Simulation summary

## COOH adsorbed on Ir(111) precovered with 1.9 (EtCp) per nm², 1.61 nm² cell
rev-vdW-DF2 results
remark: this method missed its lab check on clean surfaces
formation energy E_f with respect to gaseous H2O, CH4 and H2: 1.06 eV

## CH3O adsorbed on Ru(10-15) precovered with 5.9 C2H5 per nm², 1.35 nm² cell
optB88-vdW//rev-vdW-DF2 results
remark: the same calculation in rev-vdW-DF2 missed its lab check on clean surfaces; the layer rearranges into a higher form than its reference, and a lower one may exist; the layer has a lower arrangement that the search missed; the search may have missed a lower arrangement of the layer
formation energy E_f with respect to gaseous CH4, H2O and H2: 0.77 eV
adsorption energy difference from the bare surface (positive if weaker): 0.88 eV

## atomic H adsorbed on Rh(211) precovered with 2.2 hfac per nm², 1.78 nm² cell, hfac: hexafluoroacetylacetonate
optB88-vdW//rev-vdW-DF2 results
remark: the same calculation in rev-vdW-DF2 missed its lab check on clean surfaces; the layer rearranges into a lower form than its reference; the search may have missed a lower arrangement of the layer
reaction energy of formation from gaseous H2: -0.40 eV

## interstitial C near the nitrided SiO2/4H-SiC(11-20) interface, 0.9 Å into the 4H-SiC from interface 2, bonded to 1 C + 2 Si at charge +2, bonded to 4 Si at charge -2, Fermi level at the VBM of 4H-SiC, against graphite
HISS results
remark: one site in one model; the defect moves or rebonds away from this site; not checked against measurements
ΔEf, charge state +1: 3.51 eV
ΔEf, charge state 0: 4.89 eV